DFT results

We ran GGA-PBEsol on orthorhombic Mn3AlB4 (Pmmm, orthorhombic) and found that its net magnetic moment is 0.26 μB/atom. We ran DFT-LDA on tetragonal CsRb2ReO4 (P-42_1m, tetragonal) and found that its volume is 20.3 Å³/atom. We ran DFT-LDA on tetragonal ZrMnGe (I4/mmm, tetragonal) (+2.25% [001] uniaxial strain, lateral dimensions fixed) and found that its density of states within about 0.2 eV of the Fermi level is 0.831 states/eV per atom, its spin polarisation near the Fermi level is 33.17 %, its largest spin moment on one atom is 1.519 μB, its energy relative to the unstrained cell is 5.723 meV/atom and its uniaxial stress, positive in tension is 4.328 GPa. When trigonal Fe7GaAl4 (P-3m1, trigonal) is calculated with HSE06 hybrid DFT, the net magnetic moment is 1.54 μB/atom.